First-principles data

NaGaTe₂ (I4/mcm, tetragonal) was studied in AFQMC on cohesion (with the RPA's size correction), where its cohesive energy from auxiliary-field quantum Monte Carlo equals 2.92 eV atom⁻¹ and its correlation share of E_coh equals 45.7 %. LiBeAs (P4/nmm, tetragonal) was studied in AFQMC on cohesion (with the RPA's size correction), where its cohesive energy from auxiliary-field quantum Monte Carlo equals 3.29 eV atom⁻¹ and its correlation share of E_coh equals 38.6 %. Within AFQMC on cohesion (with the RPA's size correction), RbAlP (C2/m, monoclinic) is found to have a cohesive energy from auxiliary-field quantum Monte Carlo of 3.21 eV atom⁻¹ and a correlation share of E_coh of 45.9 %. TlInS₂ (R3̄m, rhombohedral) was studied in AFQMC on cohesion (with the RPA's size correction), where its cohesive energy from auxiliary-field quantum Monte Carlo equals 3.46 eV atom⁻¹ and its correlation share of E_coh equals 48.3 %.